crystal & space group & functional & maximum first-shell Pb–neighbour separation r$_{max}$ [angstrom] \\
\hline
PbO (lead(II) oxide) & Pmn2$_{1}$, no. 31 & rev-vdW-DF2 & 2.412 \\